Computed values

Crystal  Space group  System  Theory  Remark  Result
Pb₄SSe₃  Pmm2  -  DFT-LDA  doubtful  bulk elastic modulus 61 GPa
ZnMg₆O₇  R3̄m  +0.8% [0001] uniaxial strain  GGA-PBE  -  ⟨ε⊥⟩ -0.130 %
Co₃WSi₈  Cmmm  -  PET-OMat-S (machine-learned potential)  -  bulk elastic modulus 152 GPa
Ge₅Sn  P3m1  -  r²SCAN  -  mean atomic volume 24.9 Å³/atom
ZnCdSe₂  P3m1  -  GGA-PBEsol  -  mean atomic volume 25.2 Å³/atom
CdNiGe₈  C222  -  GGA-PBEsol  -  D(E) averaged from about 0.2 eV below to about 0.2 eV above EF 0.392 states/eV per atom
InScO₃  R32  -  GGA-PBE  -  ρ_calc 5.480 g/cm^3; mean distance to the closest neighbouring atom 2.115 Å; a-axis lattice constant 5.457 Å; unit-cell edge length c 14.65 Å; average distance from the In site to its 6 nearest neighbors 2.221 Å
AlInCdO₄  R3m  +0.75% biaxial strain parallel to (0001)  GGA-PBEsol  -  lattice strain Δd/d0 of the (0001) planes -0.657 %
demicheleite-(Br) (BiSBr)  -  +2.25% [010] uniaxial strain  PBE+D3  -  directional harmonic mean hole mass ⟨1/mh*⟩⁻¹ 0.750 m_e
VCo₃Li₂O₈  R3̄m  -  PET-MAD-S 1.6 (machine-learned potential)  -  mean atomic volume 9.1 Å³/atom
Sc2InN3  P4/mmm  +1.5% uniaxial strain along [001]  HSEsol  doubtful: the step to a band edge, which was taken from another method's bands, may not hold here  computed smallest valence-to-conduction band gap at the same k-point 1.300 eV
CuInBr4  C2/m  -  PBE+D3(BJ)  -  ρ_calc 5.145 g/cm^3; mean distance to the closest neighbouring atom 2.667 Å; a-axis lattice constant 12.60 Å; unit cell dimension b 3.890 Å; unit-cell edge length c 6.663 Å; angle β between the conventional lattice vectors a and c 100.1 degrees
InTe  -  sheet  GGA-PBE  -  formation energy per atom -0.33 eV per atom
Al₄CuIrRu₂  Pmmm  +1.5% biaxial strain parallel to (100)  SevenNet-l3i5 (machine-learned potential)  -  energy difference ΔE with respect to the unstrained lattice 4.814 meV/atom; mean biaxial stress (tension positive) 3.782 GPa
VTiC₂  Pmmm  -  GGA-PBE  -  mean atomic volume 10.0 Å³/atom
Ti2Se3Te  P-3m1  -  GGA-PBE  -  D(E) averaged from about 0.4 eV below to about 0.4 eV above EF 0.396 states/eV per atom